Computed values

With ωB97M-V/SMD//B3LYP-D4 with no outer waters, we obtain for [Ni(H2O)6]²⁺ + C5H7NO4²⁻ = [Ni(C5H7NO4)(H2O)3] + 3 H2O (aqueous) (ligand, in any protonation state: L-glutamate) (remark: this method missed its lab check; the method's mean absolute error on like measurements is 8.1 log units) a lg K for complex formation at 25 °C of 21.9 and a ΔrG° at 25 °C of -124.7 kJ/mol.
Calculations on the reaction [Sc(HO2)(H2O)5]²⁺ + HO2⁻ ⇌ [Sc(HO2)2(H2O)4]⁺ + H2O in aqueous solution (ligand, in any protonation state: peroxide) with r2SCAN-D4/SMD//B3LYP-D4 with no outer waters (remark: the same calculation in ωB97M-V/SMD missed its lab check; the method's mean absolute error on like measurements is 8.8 log units) yield a lg K for complex formation at 25 °C of 17.0.
Calculations on the aqueous equilibrium [Co(H2O)6]²⁺ + C10H12N2O8⁴⁻ ⇌ [Co(C10H12N2O8)(H2O)]²⁻ + 5 H2O (ligand, in any protonation state: ethylenediaminetetraacetate) with PBE0-D3(BJ)/SMD//B3LYP-D4 with no outer waters (remark: the same calculation in ωB97M-V/SMD missed its lab check; the method's mean absolute error on like measurements is 8.8 log units) yield a lg K for complex formation at 25 °C of 43.4.
Calculations on the displacement of 2 H2O from [Cd(H2O)7]²⁺(aq) by C2H3N3(aq) to form [Cd(C2H3N3)(H2O)5]²⁺(aq) (ligand, in any protonation state: 1,2,4-triazole) with DLPNO-CCSD(T)/CBS//B3LYP-D4 plus ωB97M-V/SMD solvation with no outer waters (remark: the same calculation in ωB97M-V/SMD missed its lab check; the method's mean absolute error on like measurements is 9.5 log units) yield a lg K for complex formation at 25 °C of 3.0.
With ωB97M-V/SMD//B3LYP-D4 with 12 explicit outer waters, we obtain for C3H3N2⁻ binding to [Cu(H2O)4]⁺ in water to give [Cu(C3H4N2)(OH)] with release of 3 H2O (ligand, in any protonation state: imidazole) (remark: this method missed its lab check; the method's mean absolute error on like measurements is 1.8 log units) a lg K for complex formation at 25 °C of 11.6 and a ΔrG° at 25 °C of -66.3 kJ/mol.
Calculations on the reaction of [Y(H2O)8]³⁺ with H3SiO4⁻ in water to give [Y(H3SiO4)(H2O)7]²⁺ and H2O (ligand, in any protonation state: silicate) with PBE0-D3(BJ)/SMD//B3LYP-D4 with 12 explicit outer waters (remark: the same calculation in ωB97M-V/SMD missed its lab check; the method's mean absolute error on like measurements is 2.2 log units) yield a lg K for complex formation at 25 °C of 4.1.
Calculations on H2PO4⁻ binding to [Zn(H2PO4)(H2O)5]⁺ in water to give [Zn(H2PO4)2(H2O)3] with release of 2 H2O (ligand, in any protonation state: phosphate) with LC-ωPBE-D3(BJ)/SMD//B3LYP-D4 with no outer waters (remark: the same calculation in ωB97M-V/SMD missed its lab check; the method's mean absolute error on like measurements is 8.8 log units) yield a lg K for complex formation at 25 °C of 7.1.
Calculations on the reaction [Fe(H2O)6]²⁺ + C6H4N3⁻ ⇌ [Fe(C6H4N3)(H2O)5]⁺ + H2O in aqueous solution (ligand, in any protonation state: benzotriazole) with r2SCAN-D4/SMD//B3LYP-D4 with no outer waters (remark: the same calculation in ωB97M-V/SMD missed its lab check; the method's mean absolute error on like measurements is 8.8 log units) yield a lg K for complex formation at 25 °C of 7.7.
Calculations on the aqueous equilibrium [Au(H2O)2]⁺ + C2H3N3 ⇌ [Au(C2H3N3)(H2O)]⁺ + H2O (ligand, in any protonation state: 1,2,4-triazole) with ωB97M-V/SMD//B3LYP-D4 with 12 explicit outer waters (remark: this method missed its lab check; the method's mean absolute error on like measurements is 1.8 log units) yield a lg K for complex formation at 25 °C of 8.0 and a ΔrG° at 25 °C of -45.5 kJ/mol.
With PBE0-D3(BJ)/SMD//B3LYP-D4 with no outer waters, we obtain for the aqueous complexation reaction [VF2(H2O)4]⁺ + F⁻ = [VF3(H2O)3]⁰ + H2O (remark: the same calculation in ωB97M-V/SMD missed its lab check; the method's mean absolute error on like measurements is 8.8 log units) a lg K for complex formation at 25 °C of 18.9.
With ωB97M-V/SMD//B3LYP-D4 with 12 explicit outer waters, we obtain for the aqueous equilibrium [Co(H2O)6]²⁺ + CH3S⁻ ⇌ [Co(CH3S)(H2O)5]⁺ + H2O (ligand, in any protonation state: methanethiolate) (remark: this method missed its lab check; the method's mean absolute error on like measurements is 1.8 log units; a structure keeps a stray imaginary mode) a lg K for complex formation at 25 °C of 6.2 and a ΔrG° at 25 °C of -35.5 kJ/mol.
Calculations on the complexation reaction [Ru(H2O)6]³⁺ + C4H4O6²⁻ = [Ru(C4H4O6)(H2O)4]⁺ + 2 H2O in water (ligand, in any protonation state: L-tartrate) with ωB97M-V/C-PCM//B3LYP-D4 with no outer waters (remark: the same calculation in ωB97M-V/SMD missed its lab check) yield a lg K for complex formation at 25 °C of 38.8.
With ωB97M-V/SMD//B3LYP-D4 with 12 explicit outer waters, we obtain for the aqueous equilibrium [Ca(H2O)8]²⁺ + C2H3O2⁻ ⇌ [Ca(C2H3O2)(H2O)6]⁺ + 2 H2O (ligand, in any protonation state: acetate) (remark: this method missed its lab check; the method's mean absolute error on like measurements is 1.8 log units) a lg K for complex formation at 25 °C of 3.7 and a ΔrG° at 25 °C of -21.2 kJ/mol.
With ωB97M-V/C-PCM//B3LYP-D4 with no outer waters, we obtain for the reaction of [Ga(H2O)6]³⁺ with H3SiO4⁻ in water to give [Ga(H3SiO4)(H2O)5]²⁺ and H2O (ligand, in any protonation state: silicate) (remark: the same calculation in ωB97M-V/SMD missed its lab check) a lg K for complex formation at 25 °C of 30.9.
With ωB97M-V/SMD//B3LYP-D4 with 12 explicit outer waters, we obtain for the complexation reaction [MnF2(H2O)4] + F⁻ ⇌ [MnF3(H2O)3]⁻ + H2O in aqueous solution (remark: this method missed its lab check; the method's mean absolute error on like measurements is 1.8 log units) a lg K for complex formation at 25 °C of -3.3 and a ΔrG° at 25 °C of 19.0 kJ/mol.
Calculations on the aqueous equilibrium [InF5(H2O)]²⁻ + F⁻ ⇌ [InF6]³⁻ + H2O with ωB97M-V/SMD//B3LYP-D4 with no outer waters (remark: this method missed its lab check; the method's mean absolute error on like measurements is 8.1 log units) yield a lg K for complex formation at 25 °C of 7.7 and a ΔrG° at 25 °C of -44.1 kJ/mol.
Calculations on the aqueous equilibrium [Cd(NO3)(H2O)5]⁺ + NO3⁻ ⇌ [Cd(NO3)2(H2O)4] + H2O (ligand, in any protonation state: nitrate) with ωB97M-V/C-PCM//B3LYP-D4 with no outer waters (remark: the same calculation in ωB97M-V/SMD missed its lab check) yield a lg K for complex formation at 25 °C of 2.4.
With ωB97M-V/SMD//B3LYP-D4 with 12 explicit outer waters, we obtain for the aqueous equilibrium [BiCl3(H2O)3] + Cl⁻ ⇌ [BiCl4(H2O)2]⁻ + H2O (remark: this method missed its lab check; the method's mean absolute error on like measurements is 1.8 log units) a lg K for complex formation at 25 °C of 0.7 and a ΔrG° at 25 °C of -3.9 kJ/mol.
With DLPNO-CCSD(T)/CBS//B3LYP-D4 plus ωB97M-V/SMD solvation with no outer waters, we obtain for the aqueous equilibrium [Sc(H2O)7]³⁺ + HO2⁻ ⇌ [Sc(HO2)(H2O)5]²⁺ + 2 H2O (ligand, in any protonation state: peroxide) (remark: the same calculation in ωB97M-V/SMD missed its lab check; the method's mean absolute error on like measurements is 9.5 log units) a lg K for complex formation at 25 °C of 24.9.
Calculations on the reaction of [Al(H2O)6]³⁺ with HO2⁻ in water to give [Al(HO2)(H2O)5]²⁺ and H2O (ligand, in any protonation state: peroxide) with PBE0-D3(BJ)/SMD//B3LYP-D4 with no outer waters (remark: the same calculation in ωB97M-V/SMD missed its lab check; the method's mean absolute error on like measurements is 8.8 log units) yield a lg K for complex formation at 25 °C of 18.8.
With LC-ωPBE-D3(BJ)/SMD//B3LYP-D4 with no outer waters, we obtain for the solution-phase binding step F⁻ + [TiF5(H2O)]⁻ ⇄ [TiF6]²⁻ + H2O (solvent: water) (remark: the same calculation in ωB97M-V/SMD missed its lab check; the method's mean absolute error on like measurements is 8.8 log units) a lg K for complex formation at 25 °C of 14.3.
With DLPNO-CCSD(T)/CBS//B3LYP-D4 plus ωB97M-V/SMD solvation with no outer waters, we obtain for the aqueous equilibrium [TaF5(H2O)2] + F⁻ ⇌ [TaF6]⁻ + 2 H2O (remark: the same calculation in ωB97M-V/SMD missed its lab check; the method's mean absolute error on like measurements is 9.5 log units) a lg K for complex formation at 25 °C of 32.1.
Calculations on the aqueous-phase ligand exchange [Mg(H2O)6]²⁺ + C6H5O7³⁻ → [Mg(C6H5O7)(H2O)3]⁻ + 3 H2O (ligand, in any protonation state: citrate) with ωB97M-V/C-PCM//B3LYP-D4 with no outer waters (remark: the same calculation in ωB97M-V/SMD missed its lab check) yield a lg K for complex formation at 25 °C of 25.7.
With PBE0-D3(BJ)/SMD//B3LYP-D4 with no outer waters, we obtain for Cu(H2O)4+ + C5H5N = Cu(C5H5N)(H2O)2+ + 2 H2O (in water) (ligand, in any protonation state: pyridine) (remark: the same calculation in ωB97M-V/SMD missed its lab check; the method's mean absolute error on like measurements is 8.8 log units) a lg K for complex formation at 25 °C of 6.7.
Calculations on CH2N5⁻ binding to [Cu(CH2N5)(H2O)5]⁺ in water to give [Cu(CH2N5)2(H2O)3] with release of 2 H2O (ligand, in any protonation state: 5-aminotetrazolate) with PBE0-D3(BJ)/SMD//B3LYP-D4 with 12 explicit outer waters (remark: the same calculation in ωB97M-V/SMD missed its lab check; the method's mean absolute error on like measurements is 2.2 log units; a structure keeps a stray imaginary mode) yield a lg K for complex formation at 25 °C of 4.3.
With PBE0-D3(BJ)/SMD//B3LYP-D4 with no outer waters, we obtain for the anation of [HfCl3(H2O)5]⁺ by Cl⁻ to form [HfCl4(H2O)2] + 3 H2O in aqueous medium (remark: the same calculation in ωB97M-V/SMD missed its lab check; the method's mean absolute error on like measurements is 8.8 log units) a lg K for complex formation at 25 °C of 14.7.
With PBE0-D3(BJ)/SMD//B3LYP-D4 with 12 explicit outer waters, we obtain for the formation of [Ag(C2O4)(H2O)2]⁻ from [Ag(H2O)4]⁺ and C2O4²⁻ in aqueous solution with release of 2 H2O (ligand, in any protonation state: oxalate) (remark: the same calculation in ωB97M-V/SMD missed its lab check; the method's mean absolute error on like measurements is 2.2 log units) a lg K for complex formation at 25 °C of -0.2.
With PBE0-D3(BJ)/SMD//B3LYP-D4 with no outer waters, we obtain for the reaction [Cr(H2O)6]³⁺ + C6H5N3 ⇌ [Cr(C6H5N3)(H2O)5]³⁺ + H2O in aqueous solution (ligand, in any protonation state: benzotriazole) (remark: the same calculation in ωB97M-V/SMD missed its lab check; the method's mean absolute error on like measurements is 8.8 log units) a lg K for complex formation at 25 °C of 2.2.
Calculations on the reaction [Ca(H2O)9]²⁺ + C2H4NO2⁻ ⇌ [Ca(C2H4NO2)(H2O)5]⁺ + 4 H2O in aqueous solution (ligand, in any protonation state: glycinate) with LC-ωPBE-D3(BJ)/SMD//B3LYP-D4 with no outer waters (remark: the same calculation in ωB97M-V/SMD missed its lab check; the method's mean absolute error on like measurements is 8.8 log units) yield a lg K for complex formation at 25 °C of 11.8.
With r2SCAN-D4/SMD//B3LYP-D4 with 12 explicit outer waters, we obtain for the aqueous equilibrium [Fe(CN)3(H2O)3]⁻ + CN⁻ ⇌ [Fe(CN)4(H2O)2]²⁻ + H2O (ligand, in any protonation state: cyanide) (remark: the same calculation in ωB97M-V/SMD missed its lab check; the method's mean absolute error on like measurements is 1.9 log units; a species may have a lower form) a lg K for complex formation at 25 °C of 21.7.
With r2SCAN-D4/SMD//B3LYP-D4 with no outer waters, we obtain for the aqueous equilibrium [In(H2O)6]³⁺ + C3H6NO3⁻ ⇌ [In(C3H6NO3)(H2O)4]²⁺ + 2 H2O (ligand, in any protonation state: L-serinate) (remark: the same calculation in ωB97M-V/SMD missed its lab check; the method's mean absolute error on like measurements is 8.8 log units) a lg K for complex formation at 25 °C of 19.4.
With ωB97M-V/SMD//B3LYP-D4 with no outer waters, we obtain for the reaction [Ni(H2O)6]²⁺ + C2H4NO2⁻ ⇌ [Ni(C2H4NO2)(H2O)4]⁺ + 2 H2O in aqueous solution (ligand, in any protonation state: acetohydroxamate) (remark: this method missed its lab check; the method's mean absolute error on like measurements is 8.1 log units; a structure keeps a stray imaginary mode) a lg K for complex formation at 25 °C of 17.3 and a ΔrG° at 25 °C of -98.9 kJ/mol.